{"compound": "rhombohedral ordered ZnSe0.2Te0.8", "space_group": "R3m", "method": "GGA-PBEsol", "reciprocal of the direction-averaged inverse hole effective mass [m_e]": 0.189}